Computed values

rhombohedral Li3P11 in No. 146 by r2SCAN+rVV10 -> atomic volume 23.5 Å³/atom
orthorhombic Ca2Pd2Ge in No. 43 by DFT-r2SCAN -> atomic volume 21.4 Å³/atom
monoclinic AgGaSeS in No. 9 by DFT-r2SCAN -> atomic volume 23.1 Å³/atom
MgAuSb in F-43m by DFT-r2SCAN -> atomic volume 22.6 Å³/atom